First-principles data

r²SCAN+rVV10 predicts that the (110) surface of LuPt in Pm-3m has a surface energy of 1.47 J/m².
r²SCAN, with faces that a learned potential relaxed and DFT didn't gives SrBeF$_{4}$ (strontium beryllium fluoride) in I4$_{1}$/amd a formation energy of a 5 nm particle, from slabs that a learned potential relaxed and DFT didn't of -3.833 eV per atom.